Compound  Space group  Case  Functional  Remark  Result
GaAs  -  complex of a H interstitial defect and antisite As on the Ga sublattice, charge 0, spin 1/2, about C3v symmetry, nucleus: Ga with 4 As at 2.44 to 2.45 Å, 2.45 Å from the atom with the most spin, mean of 6 alike  DD-PBE0 on HSE06 geometries  this charge is never the stable one  Voronoi atomic spin population ρ 0.007 electrons
zinc-blende Si0.5Ge0.5  -  Ni at the Si position, an ordered alloy, charge -1, spin 1/2, about Cs symmetry, nucleus: Si with 4 Ge at 2.40 to 2.42 Å, 3.74 Å from the atom with the most spin, mean of 2 alike  PBEsol on HSE06 geometries  not the lowest state that a search found; not HSE06's ground state  Voronoi atomic spin population ρ 0.017 electrons
monoclinic HfO2  -  Br at the O position, charge 0, spin 1/2, on the O site with 3 Hf at a mean 2.08 Å, about C1 symmetry, nucleus: Hf with 7 O at 2.05 to 2.24 Å, 3.47 Å from the atom with the most spin  DD-PBE0 on HSE06 geometries  -  Voronoi atomic spin population ρ 0.011 electrons
Ge  -  complex of a H interstitial defect and a vacancy, at the measured lattice, charge -2, spin 1/2, about Cs symmetry, nucleus: Ge with 3 Ge at 2.47 to 2.54 Å and 1 H at 2.64 Å, with the most spin, mean of 2 alike  DD-PBE0 on HSE06 geometries  probably depends on the cell's size; sensitive to the k-mesh  Voronoi atomic spin population ρ 0.127 electrons
Si  -  complex of a Ni interstitial defect and a substitutional Sn atom, charge +1, spin 1/2, about Cs symmetry, nucleus: Ni with 5 Si at 2.26 to 2.38 Å and 1 Sn at 2.52 Å, part of the defect and with the most spin  PBEsol on HSE06 geometries  sensitive to the k-mesh  Voronoi atomic spin population ρ 0.090 electrons
hexagonal La2O3  P-3m1  N on O's site next to a vacancy of O, charge 0, spin 1/2, on the O site with 6 La at a mean 2.73 Å and the O site with 4 La at a mean 2.39 Å, about Cs symmetry, nucleus: La with 1 N at 2.33 Å and 5 O at 2.33 to 2.84 Å, 4.09 Å from the atom with the most spin, mean of 2 alike  r2SCAN on HSE06 geometries  -  Voronoi atomic spin population ρ 0.114 electrons
rutile TiO2  P42/mnm  Ru on Ti's site, charge +2, spin 1, about C2 symmetry, nucleus: Ti with 6 O at 1.89 to 2.13 Å, 3.66 Å from the atom with the most spin, mean of 2 alike  DD-PBE0 on HSE06 geometries  -  Voronoi atomic spin population ρ 0.007 electrons
4H-SiC  P63mc  B on C's site next to Ge on Si's site, 4H polytype, charge +1, spin 1, on the hexagonal site of Si and the quasi-cubic site of C, about C1 symmetry, nucleus: Si with 3 C at 1.88 to 1.89 Å and 1 B at 1.93 Å, 1.93 Å from the atom with the most spin  r2SCAN on HSE06 geometries  the ground state is unsure  Voronoi atomic spin population ρ 0.000 electrons
rutile SnO2  -  Pd at the Sn position, charge -1, spin 1/2, about C2h symmetry, nucleus: Sn with 6 O at 1.99 to 2.08 Å, 3.72 Å from the atom with the most spin, mean of 2 alike  PBEsol on HSE06 geometries  -  Voronoi atomic spin population ρ 0.003 electrons
C  Fd-3m  Au on C's site, charge 0, spin 3/2, about Td symmetry, nucleus: Au with 4 C at 1.91 Å, part of the defect and with the most spin  r2SCAN on HSE06 geometries  -  Voronoi atomic spin population ρ 0.616 electrons
GaP  -  complex of a Ga monovacancy and Si at the Ga position, charge 0, spin 1, about Cs symmetry, nucleus: P with 1 Si at 2.23 Å and 2 Ga at 2.38 Å, 3.69 Å from the atom with the most spin  HSE06  -  Voronoi atomic spin population ρ 0.061 electrons; s-orbital spin population in the atom's PAW sphere 0.005 electrons; net p-electron spin within the atom's projector augmented-wave sphere 0.032 electrons; d-orbital spin population in the atom's PAW sphere 0.001 electrons
cubic Y2O3  Ia-3  complex of an O monovacancy and N at the O position, charge 0, spin 1/2, about C1 symmetry, nucleus: Y with 5 O at 2.22 to 2.30 Å, with the most spin  r2SCAN on HSE06 geometries  -  Voronoi atomic spin population ρ 0.233 electrons
ordered Hf0.5Zr0.5O2  Pc  complex of La at the Zr position and La at the Zr position, polar orthorhombic phase, Hf and Zr in alternate (001) planes, charge -1, spin 1/2, about C1 symmetry, nucleus: Hf with 7 O at 2.00 to 2.36 Å, 2.08 Å from the atom with the most spin  r2SCAN on HSE06 geometries  this charge is never the stable one  Voronoi atomic spin population ρ -0.010 electrons
InP  -  complex of Si at the In position and antisite P on the In sublattice, charge +2, spin 1/2, about Cs symmetry, nucleus: P with 1 Si at 2.28 Å and 2 In at 2.62 Å, with the most spin  PBEsol on HSE06 geometries  -  Voronoi atomic spin population ρ 0.302 electrons
Si2N2O  Cmc2_1  complex of F at the O position and F at the O position, charge -1, spin 1/2, about Cs symmetry, nucleus: F with 2 Si at 1.91 to 1.92 Å, part of the defect, 1.91 Å from the atom with the most spin  PBEsol on HSE06 geometries  this charge is never the stable one  Voronoi atomic spin population ρ 0.085 electrons
wurtzite GaN  P63mc  F on N's site next to Mn on Ga's site, charge -1, spin 5/2, about C1 symmetry, nucleus: F with 2 Ga at 1.88 to 2.13 Å and 1 Mn at 2.09 Å, part of the defect, 2.09 Å from the atom with the most spin  HSE06  -  Voronoi atomic spin population ρ 0.060 electrons; s-orbital spin population in the atom's PAW sphere 0.004 electrons; net p-electron spin within the atom's projector augmented-wave sphere 0.019 electrons